Calculated properties

Formula	Space group	System	Functional	Remark	Result
Rh	Fm-3m	open step along [11-2] on the (111) surface, unreconstructed, one layer high	LDA on rescaled PBEsol geometries	the same calculation in r2SCAN+rVV10 missed its lab check	E_step/E_step(B) (energies per length, close-packed B step with a triangular microfacet) 1.20; line energy of an isolated step (extrapolated from terraces 5.3 to 13.3 Å wide) 246.1 meV/Å
Al3Sc (scandium trialuminide)	-	loosely packed step along the [11-2] direction on the (111) facet, L12 structure, unreconstructed, one layer high	LDA on rescaled PBEsol geometries	the same calculation in r2SCAN+rVV10 missed its lab check	ratio of step energies (this one's per length to that of the A step (close-packed, with a square microfacet)) 1.38